## sodium lead bromide (NaPb₂Br₅) (I4/mcm)
r2SCAN, of the electrons alone, at long wavelengths results
birefringence: 0.223
RI: 2.191